We ran r2SCAN on r2SCAN+rVV10 geometries on a surface Mo atom (bonded to 10 Mo, and to C of the adsorbate; level with the adsorbate-free surface's top heavy atom; one of 2 alike) beside the adsorbed product of the step InMe3 → InMe2* + Me* on bare Mo(110) slab (coverage 0.89 × 10¹⁴ cm⁻²) (remark: the product may have lower forms) and found that its Bader charge of Mo (ground state) is 0.18 e, its Bader charge of Mo (with the core hole, counting its charge) is -0.27 e and its range of the initial-state Mo 3d5/2 shifts over the like atoms (highest less lowest) is 0.08 eV.